- bare Si0.5Ge0.5(100), with buckled dimers (p(2×2)), recoil ejection of Ge from the surface, kick along the outward normal to the Ge atom, which has 1 Ge-Ge and 2 Ge-Si bonds to the surface and lies 0.01 Å below the highest atom, 1.22 nm² cell at 0 K: DFT (r2SCAN) length of its Ge-Ge bond to the surface (before the kick) 2.52 Å, mean length of its Ge-Si bonds to the surface (before the kick) 2.48 Å